## a rearranged form of amorphous SiO2 with free OH, after adsorbing 4.1 HCl per nm², 1.45 nm² cell
r²SCAN+rVV10 results
remark: a rebuilt layer, which a real surface needn't reach; from a provisional projection; one patch of a glass that a learned potential made
initial-state average ICOHP of the back bonds to O left unbroken, for surface Si that gains 1 added Cl neighbors: -8.73 eV
post-modification mean ICOHP of surviving back bonds to O at surface Si bonded to 1 added Cl: -8.86 eV